Calculated properties

Zinc replacing titanium in anatase TiO2 (net spin 1 μB at charge +1 and 0 μB at charge 0) was studied in HISS (remark: the same atoms are lower as another defect; such values missed their lab check), where its vertical emission energy if radiative (electron capture at charge +1) equals 1.26 eV.
Within collision-limit rate theory on ωB97M-V//ωB97X-D3(BJ), ReCl5 + HCOOH → Re(HCOO)Cl4 + HCl (gas-phase protonolysis) (remark: this method missed its lab check on rates; no saddle was found, and the real rate may be far lower; strong spin-orbit coupling is left out) is found to have a log10 of an upper bound on the rate constant in cm³ molecule⁻¹ s⁻¹ (100 °C, high-pressure limit) of -10.0, a log10 of an upper bound on the rate constant in cm³ molecule⁻¹ s⁻¹ (200 °C, high-pressure limit) of -10.1, a log10 of an upper bound on the rate constant in cm³ molecule⁻¹ s⁻¹ (300 °C, high-pressure limit) of -10.2 and a log10 of an upper bound on the rate constant in cm³ molecule⁻¹ s⁻¹ (400 °C, high-pressure limit) of -10.2.
Within all-electron r2SCAN ΔSCF on r2SCAN+rVV10 geometries, an N atom (bonded to H and 2 C) of gaseous ethylmethylamine (HNEtMe) (isolated molecule) is found to have a core-level N 1s binding-energy shift (relative to N bonded to 3 H in gaseous NH3) of -0.87 eV.
Within HSE06 on r2SCAN geometries, an O atom (bonded to 1 Ga and 3 Zn; to 1 Ga and 2 Zn without the defect; 3.46 Å from the defect) at interstitial H (charge -1; as a hydroxyl; nearest metals Zn at 2.4 Å, Zn at 2.4 Å, Ga at 2.6 Å, In at 2.7 Å and Ga at 3.0 Å) in amorphous indium gallium zinc oxide with an atomic ratio of In:Ga:Zn = 1:3:6 (remark: such values missed their lab check; a learned potential made the glass; metals trap two of the electrons, and in HSE06 such forms are almost never as stable as charge +1; includes a lasting rearrangement of the glass; the sign means little, as η is near 1) is found to have a quadrupole coupling C_Q of ¹⁷O of -2.54 MHz.
AlN:Ga,Lu (8.33 and 8.33 cat%, respectively), layered hexagonal structure with the layers fixed flat (stress-free, one quasi-random Al40Ga4Lu4N48 cell) was studied in r2SCAN+rVV10 (remark: not checked against measurements), where its energy relative to the wurtzite phase equals 234.4 meV per formula unit.
An O atom (bonded to 4 In; 3.09 Å from the defect) (the lower in coupling of 2 such) at an O vacancy holding two H (charge +2; as one H on metal and a hydroxyl; the missing O was bonded to 2 In and 1 Ga; nearest metals Ga at 1.8 Å, In at 2.0 Å, In at 2.3 Å, In at 3.2 Å and In at 3.5 Å) in amorphous indium gallium zinc oxide with an atomic ratio of In:Ga:Zn = 10:1:1 was studied in HSE06 on r2SCAN geometries (remark: such values missed their lab check; a learned potential made the glass), where its quadrupole coupling C_Q of ¹⁷O equals -1.84 MHz.
The reaction GaCl3(g) + NH2* → NH(GaCl2)* + HCl(g) (exchange with a surface group; the two bonds swap partners) at a surface Al atom on otherwise clean AlN(10-10) surface (a neighbouring N bears H, 1.23 nm² cell) was studied in RPBE//r2SCAN+rVV10 (remark: not checked against measurements; the reference surface relaxed to a lower form; the surface rearranged as it relaxed), where its adsorption energy before reaction (negative if bound) equals -2.32 eV and its reaction energy (from the separated reactants to the separated products) equals -0.37 eV.
Within r2SCAN+rVV10, one Ne atom in vitreous TiSi2O6 (at one cell's bottleneck, in a ring of 2 Ti, 4 Si and 6 O atoms, centred 1.91 Å from the nearest atom of the undisturbed glass, closest contact Ne to O 2.45 Å, at the transition state) (remark: a learned potential made the glass) is found to have a harmonic wavenumber of the guest with the glass held still (highest mode) of 260 cm-1 and a harmonic wavenumber of the guest with the glass held still (2nd highest mode) of 150 cm-1.
Within rev-vdW-DF2//r2SCAN+rVV10, the reaction Br(g) → Br(surface) on Br/Rh(100) with 3.5 Br atoms nm⁻² adsorbed on the originally clean surface (1.15 nm² cell) (remark: r2SCAN+rVV10 missed its lab check) is found to have a mean reaction energy (from zero up to this coverage) of -3.66 eV.
Within DFT (PBEsol), t-ZrO2:Ca (P42/nmc) with 6.25% Ca on the cation sublattice and 3.12% charge-compensating V_O on the O sublattice (clamped to the polar phase's (111) plane at 0% biaxial strain, in its own lowest orientation, one quasi-random Zr30Ca2O62 cell) (remark: the same calculation in r2SCAN+rVV10 missed its lab check) is found to have a mean static permittivity (at fixed strain) of 44.8, a static permittivity normal to the film (at fixed strain, with its fourfold axis at about 55° to the film's normal) of 39.7, a lowest principal static permittivity (at fixed strain) of 24.9, a middle principal static permittivity (at fixed strain) of 42.4 and a highest principal static permittivity (at fixed strain) of 67.1.
Within r2SCAN+rVV10, the reaction GeH3Cl(g) → GeH3* + Cl* (dissociative adsorption) at the two atoms of one dimer (bare Ge and bare Ge) on H-terminated Ge(001)-(2×1) except at the reaction site (2.56 nm² cell) is found to have a zero-point correction to the activation barrier (from the adsorbed state) of -0.02 eV, a zero-point correction to the transition-state energy (relative to the separated reactants) of 0.01 eV, a zero-point correction to the adsorption energy before reaction of 0.03 eV and a zero-point correction to the reaction energy (from the separated reactants to the product) of 0.01 eV.
Within r2SCAN ΔSCF on r2SCAN+rVV10 geometries, a C atom (in a molecule with no bond to the surface; bonded to 3 C) of intact adsorbed benzaldehyde on silylated SiO2 (α-cristobalite, (101) face) with 2.4 –OSi(CH₃)₃ and 2.4 residual OH per nm² (coverage 0.61 per nm²) (remark: its lab check passed, but had no case like this; one of several forms of this termination; at best metastable, as a reacted form is lower) is found to have a core-level C 1s binding energy (from the vacuum level of the adsorbate-free surface, calibrated to one measured line) of 290.22 eV.